Computed values

| crystal | symmetry | case | method | remark | E$_{bind}$ (> 0 attractive, < 0 repulsive) [eV] |
|---|---|---|---|---|---|
| Ru | P6$_{3}$/mmc | pair of substitutional manganese atoms on the Ru sublattice, AFM pair configuration, d = 4.69 Å vs 4.69 Å on the ideal lattice, 2 host neighbors in common, 96-site cell | RPBE on rescaled r2SCAN geometries | the same calculation in r2SCAN missed its lab check on indium's pairs in Cu and Ag; the functionals find different magnetic states | 0.022 |